RbCaSb (P4/nmm, No. 129), (100) slab, d_slab = 16.0 Å by r2SCAN meta-GGA -> surface energy 0.46 J/m2
GdRuSi (P4/nmm, No. 129), (100) slab, d_slab = 6.3 Å by DFT (PBEsol) -> surface energy 1.74 J/m2
Co2Pt3Ni (P-3m1, No. 164), (0001) slab, d_slab = 12.9 Å by r2SCAN+rVV10 -> surface energy 1.58 J/m2
Fr2RbSb (P63/mmc, No. 194), (0001) slab, d_slab = 6.0 Å by PET-MAD-S 1.6 (machine-learned potential) -> surface energy 0.13 J/m2
magnesium orthogermanate (Pbam, No. 55), (110) slab, d_slab = 8.9 Å by rigid-ion Morse (force field) -> surface energy 1.78 J/m2
SrTcO3 (C2/m, No. 12), (100) slab, d_slab = 18.2 Å by r2SCAN meta-GGA -> surface energy 0.52 J/m2
Nb4W3Mo2 (P-3m1, No. 164), (10-10) slab, d_slab = 11.7 Å by HSE06 hybrid DFT (remark: doubtful: it includes the strain energy of another functional's geometry) -> surface energy 3.36 J/m2
RuRh2Co (P4/mmm, No. 123), (110) slab, d_slab = 7.5 Å by DFT (PBEsol) -> surface energy 2.94 J/m2
La2NiSb (Pnma), (010) surface, 11.2 Å film by r2SCAN+rVV10 -> surface energy 1.25 J/m2
AuCuZn2 (Pmmn, No. 59), (100) slab, d_slab = 4.4 Å by DFT (PBEsol) -> surface energy 1.03 J/m2
In2PAs (Pmn21, No. 31), (110) slab, d_slab = 8.2 Å by r2SCAN meta-GGA -> surface energy 0.82 J/m2
discandium carbide (P-3m1, No. 164), (10-10) slab, d_slab = 5.7 Å by r2SCAN meta-GGA (remark: doubtful: the cells may differ in a second way, such as a distortion that only some of them made, so their differences needn't come from the stated change) -> surface energy 1.64 J/m2
BeCdO2 (I-42d, No. 122), (110) slab, d_slab = 4.9 Å by PET-OMat-S+D3(BJ) (machine-learned potential) -> surface energy 1.22 J/m2
orthorhombic-I HfO2 (Pbca), (010) surface, 5.0 Å film by N12 (remark: doubtful: it includes the strain energy of another functional's geometry) -> surface energy 1.60 J/m2
ZrVS4 (Pc, No. 7), (010) slab, d_slab = 12.0 Å by HSE03 (remark: doubtful: it includes the strain energy of another functional's geometry) -> surface energy 0.83 J/m2
HfCuSi2 (P4/nmm, No. 129), (100) slab, d_slab = 9.1 Å by PET-OMAD-S (machine-learned potential) -> surface energy 2.07 J/m2
SrOsO3 (C2/m, No. 12), (001) slab, d_slab = 16.4 Å by MS-B86bl (remark: doubtful: it includes the strain energy of another functional's geometry) -> surface energy 0.90 J/m2
Ca2Zn3Al (Cm, No. 8), (010) slab, d_slab = 8.9 Å by DFT (PBEsol) -> surface energy 1.05 J/m2
hafnium lead carbide (P63/mmc, No. 194), (11-20) slab, d_slab = 5.0 Å by MACE-MPA-0 (machine-learned potential) -> surface energy 1.78 J/m2
zirconium monogermanide (Pnma, No. 62), (001) slab, d_slab = 5.4 Å by HSEsol (remark: doubtful: it includes the strain energy of another functional's geometry) -> surface energy 1.59 J/m2
SrAs (P-6m2, No. 187), (11-20) slab, d_slab = 7.2 Å by DFT (PBEsol) -> surface energy 0.88 J/m2
Sb2OS2 (Cmc21), (100) surface, 5.8 Å film by WC -> surface energy 0.62 J/m2
CaSb (R3m, No. 160), (11-20) slab, d_slab = 7.2 Å by HISS (remark: doubtful: it includes the strain energy of another functional's geometry) -> surface energy 0.77 J/m2
HfNi2As2 (P-3m1, No. 164), (11-20) slab, d_slab = 5.9 Å by r2SCAN meta-GGA -> surface energy 1.39 J/m2
Pb3SSe2 (P-3m1, No. 164), (11-20) slab, d_slab = 8.5 Å by r2SCAN meta-GGA -> surface energy 0.30 J/m2
FeCo3 (I4/mmm, No. 139), (100) slab, d_slab = 5.2 Å by PET-OMat-S (machine-learned potential) -> surface energy 2.60 J/m2
elemental manganese (Pm-3n, No. 223), (110) slab, d_slab = 8.5 Å by SOGGA (remark: doubtful: it includes the strain energy of another functional's geometry) -> surface energy 3.78 J/m2
Ta7Cr6 (R-3m, No. 166), (10-11) slab, d_slab = 4.2 Å by MACE-MPA-0 (machine-learned potential) -> surface energy 2.64 J/m2
Rb3LaCl6 (C2/m, No. 12), (010) slab, d_slab = 8.0 Å by r2SCAN meta-GGA -> surface energy 0.13 J/m2
SrTaIr2Al (I-4m2, No. 119), (100) slab, d_slab = 4.2 Å by DFT (PBEsol) -> surface energy 1.62 J/m2
LaCuIn3 (I4mm, No. 107), (100) slab, d_slab = 6.8 Å by PET-OMAD-S (machine-learned potential) -> surface energy 0.82 J/m2
Y5SiSe4 (I4/m), (100) surface, 13.6 Å film by r2SCAN meta-GGA -> surface energy 1.01 J/m2